Simulation summary

- Nb2TaSe6H3 in Cm, #8: SCAN+rVV10 atomic volume 17.0 Å³/atom
- BSi2As in I-42d, #122, -0.75% biaxial strain in the (001) plane: B3PW91 atomic volume 16.1 Å³/atom
- Tl3ClBr2 in Immm, #71: SevenNet-l3i5 (machine-learned potential) atomic volume 37.3 Å³/atom
- GaScYN3 in P3m1, #156, +1.5% uniaxial strain along [1-100]: DFT-LDA atomic volume 11.4 Å³/atom
- SnPbSSe in R3m, #160, at 3 GPa: SevenNet-0 (machine-learned potential) atomic volume 26.0 Å³/atom
- Cu2Mo3 in I4/mmm, #139: SevenNet-l3i5 (machine-learned potential) (remark: doubtful: it relaxed to a cell whose proportions differ from the given one's by over 8%) atomic volume 14.6 Å³/atom
- Hf2Ge in I4/mcm, -1% uniaxial strain along [110]: HSE atomic volume 19.2 Å³/atom
- Pt10RhIr in C2/m, #12, +1.5% biaxial strain in the (001) plane: HSE12 atomic volume 14.9 Å³/atom
- AlGa3PSb3 in Cm, #8, -2% biaxial strain in the (010) plane: PET-OMat-S (machine-learned potential) atomic volume 26.8 Å³/atom
- AlSiP in P3m1, -1.5% uniaxial strain along [0001]: PET-OMAD-S (machine-learned potential) atomic volume 20.2 Å³/atom
- PtAuScMg in P4mm, #99: rSCAN atomic volume 17.7 Å³/atom
- AlLiNa2I4 in I4/mmm, #139: HSE atomic volume 33.2 Å³/atom